First-principles data

Within DFT-PBEsol, Ru at the Σ5 (310)[001] symmetric tilt grain boundary in fcc Cu (one solute atom per 0.81 nm²) (remark: only its sign in r2SCAN was checked against measurements) is found to have a Rice-Wang change in the work of separation per solute atom (negative if embrittling) (solute at its most stable site on either fracture surface) of 0.18 eV.
The reaction Ru(tmm)(CO)3 → Ru(tmm)(CO)2* + CO* (Ru(tmm)(CO)3 = tricarbonyl(trimethylenemethane)ruthenium) at a full inhibitor layer of butanethiol (bound by BuSH → C4H9S* + ½ H2; 5.7 per nm²) on bare Ru(0001) (1.57 nm² cell) was studied in optB88-vdW//r2SCAN+rVV10 (remark: not checked against measurements; the inhibitors move aside, over an unknown barrier; the top may be a constrained point on the way into the layer), where its transition-state energy (relative to the separated reactants) equals 4.35 eV and its shift of the transition-state energy by the inhibitor (inhibited less uninhibited surface, each at its best site) equals 7.50 eV.
An O atom (bonded to 2 In and 1 Ga; 2.54 Å from the defect) at interstitial H (charge +1; as a hydroxyl; nearest metals In at 2.6 Å, In at 2.7 Å, Ga at 3.0 Å, Ga at 3.0 Å and Zn at 3.4 Å) in InGaZnO4 in the amorphous phase was studied in DFT-r2SCAN (remark: such values missed their lab check; a learned potential made the glass), where its quadrupole coupling C_Q of ¹⁷O equals 4.32 MHz and its field-gradient asymmetry η equals 0.58.
Within r2SCAN on r2SCAN+rVV10 geometries, the adsorbed product of the step O-H* + SiMe3(NMe2) → O-SiMe3* + HNMe2 on hydroxylated β-Ga2O3(010) surface with 5.8 terminal and 5.8 bridging OH groups per nm² (surface coverage 0.73 nm⁻²) (remark: the product may have lower forms) is found to have a shift of the vacuum level by the adsorbate (relative to the adsorbate-free surface) of 0.04 eV.
Within RPBE, atomic N adsorbed on TiN(111), with a full layer of NH in the places of the next N (coverage of 1.08 nm⁻²) (remark: not checked against measurements; an idealized termination; a bond of the surface opens) is found to have an adsorption energy (negative if bound) of -3.35 eV and an adsorption energy (against half a free N2 molecule) of 1.71 eV.
Within r2SCAN on HSE06 geometries, a nitrogen–hydrogen defect pair (N_O–H_i) in α-Al2O3 (charge +1, spin 1/2, about C1 symmetry, nucleus: O with 4 Al at 1.86 to 1.99 Å, 2.74 Å from the atom with the most spin) is found to have a quadrupole coupling eQVzz/h of ¹⁷O of 1.87 MHz and a net spin on the atom (in its Voronoi cell) of 0.049 electrons.
The reaction [C4H10O3P]H* + Hf(NMe2)4 → [C4H10O3P]Hf(NMe2)3* + HNMe2 (Hf(NMe2)4 = tetrakis(dimethylamido)hafnium) at a full inhibitor layer of butylphosphonic acid (bound by BuPO3H2 + OH* → PC4H10O3* + H2O; 4.5 per nm²), less one molecule per cell, on m-ZrO2(-111) hydroxylated with 4.5 bridging OH nm⁻² (1.33 nm² surface unit cell) was studied in r2SCAN+rVV10 (remark: the reference layer relaxed to a lower form), where its reacting H-N distance at the transition state equals 1.40 Å, its reacting Hf-O distance at the transition state equals 3.85 Å, its reacting O-H distance at the transition state equals 1.11 Å and its reacting Hf-N distance at the transition state equals 2.13 Å.
Within r2SCAN-D4//ωB97X-D3(BJ), the gas-phase ion-pair formation e⁻ + IrCp(CO)(SMe2) → Ir(CO)(SMe2)⁺ + Cp⁻ + e⁻ (remark: not checked against measurements; a ground state's spin is unsure) is found to have a thermochemical threshold energy at 0 K of 9.10 eV.
the aqueous-phase substitution reaction [Cu(H2O)4]⁺ + CH5N → [Cu(CH5N)(H2O)3]⁺ + H2O (ligand, in any protonation state: methylamine) was studied in ωB97M-V/C-PCM//B3LYP-D4 with no outer waters (remark: the same calculation in ωB97M-V/SMD missed its lab check), where its log10 of the binding constant at 25 °C equals 6.3.
Within optB88-vdW//rev-vdW-DF2, CH3CHCH* → CH2CHCH* + H* on the Si-terminated C54-TiSi2(111) surface (remark: not checked against measurements) is found to have a reaction energy (each species adsorbed separately) of 0.15 eV.
Within DFT-r2SCAN, an In atom (bonded to 5 O and 1 H; to 6 O without the defect; 1.89 Å from the defect) at an O vacancy holding one H (charge +1; as H on metal; the missing O was bonded to 1 In, 1 Ga and 2 Zn; nearest metals Zn at 1.9 Å, In at 2.0 Å, Ga at 2.9 Å, Zn at 3.5 Å and Zn at 3.6 Å) in amorphous phase of In-Ga-Zn-O with 5:1:6 cation stoichiometry (remark: not checked against measurements; a learned potential made the glass; includes a lasting rearrangement of the glass; without the cell's charged background, about 0.2 eV higher per unit of positive charge; with the core hole its sign may differ) is found to have an initial-state In 1s binding-energy shift (relative to its element's mean in the defect-free film) of 0.42 eV and an initial-state In 1s binding-energy shift (relative to the same atom without the defect) of 0.50 eV.
Within rev-vdW-DF2, the reaction (MeCp)* → cyclo[C(CH2)CHCHCHCH]* + H* on Si-terminated PtSi(011) (axes b < a < c) (remark: the barrier may be too low, as DFT didn't follow the whole path) is found to have a C-H distance in the transition state (breaking bond) of 1.79 Å, a magnitude of the transition state's imaginary frequency (rigid slab) of 351 cm-1, a net Bader charge on the adsorbate in the transition state of -0.79 e and a zero-point correction to the forward barrier of -0.12 eV.
gaseous IrMe (name: methyliridium) was studied in binary-encounter-Bethe (BEB) theory on Hartree-Fock orbitals with an ωB97M-V threshold (remark: not checked against measurements; Hartree-Fock's electronic state may differ from DFT's), where its peak total electron-impact ionization cross section equals 9.48 Å² and its electron energy at the peak of the ionization cross section equals 69 eV.
Within DFT-HSE06, tellurium at the oxygen position (Te_O) in m-HfO2 (oxygen site having 4 hafnium neighbours, mean distance 2.20 Å, excess of spin-up over spin-down worth 0 μB at charge +4 and 1 μB at charge +3) (remark: it has rearranged away from the named sites; one charge is never the lowest (negative U); an unsure charge correction; the host also self-traps holes; such values missed their lab check) is found to have an emission width at 0 K (hole capture at charge +3) of 0.54 eV.
An arsenic vacancy (V_As) in cubic AlAs (global-minimum configuration found for each charge state) was studied in DFT-HSE06 (remark: not checked against measurements), where its transition level above valence band (+1/-1) equals 1.28 eV, its pressure coefficient of the transition level's height above the valence band (+1/-1) equals -43 meV/GPa and its pressure coefficient of the transition level's depth below the conduction band (+1/-1) equals 21 meV/GPa.
Within DFT-r2SCAN, an O atom (bonded to 2 In and 2 Zn; 3.18 Å from the defect) at an O vacancy (charge 0; the missing O was bonded to 2 In and 1 Zn; nearest metals Zn at 1.6 Å, In at 1.9 Å, In at 2.3 Å, Zn at 2.7 Å and Zn at 3.1 Å) in amorphous In-Zn oxide (In:Zn = 1:3) (remark: not checked against measurements; a learned potential made the glass; it may ionize in a larger cell; with the core hole its sign may differ) is found to have an initial-state O 1s binding-energy shift (relative to its element's mean in the defect-free film) of 0.12 eV and an initial-state O 1s binding-energy shift (relative to the same atom without the defect) of 0.00 eV.